Computed values

a-SiO<sub>2</sub> with 4.1 F atoms/nm², etch step (*O)SiF3 + HF(g) → *OH + SiF4(g) (HF breaking the last Si-O back bond; once the site has reacted with 2 HF), Si site with initial Si-F bond lengths of 1.56, 1.57 and 1.57 Å and Si-O of 1.60 Å, cleavage of the 1.60 Å bond, 1.45 nm² surface cell / RPBE//r2SCAN+rVV10 (remark: not checked against measurements; one patch of a glass that a learned potential made; one site of one small amorphous model; the surface is metastable, as it has a lower form) / pre-reaction adsorption energy (negative = favorable) -0.20 eV / reaction energy ΔE<sub>r</sub> (free reactants → free products) -0.61 eV / ΔE (separated reactants → adsorbed products) -0.06 eV / desorption energy E<sub>des</sub> of the volatile product -0.55 eV
a-Al<sub>2</sub>O<sub>3</sub> surface, OH coverage 7.2 nm⁻², etch step *Al + *OH + HF(g) → *Al-F + H2O(g) (HF turning OH into H2O), 1.11 nm² slab cell / rev-vdW-DF2//r2SCAN+rVV10 (remark: not checked against measurements; one patch of a glass that a learned potential made; other bonds change too; the surface is metastable, as it has a lower form) / pre-reaction adsorption energy, negative for a bound state -0.90 eV / reaction energy ΔE = E(separated products) − E(separated reactants) 0.19 eV / ΔE<sub>rxn</sub> (separated reactants → adsorbed products, before desorption) -0.61 eV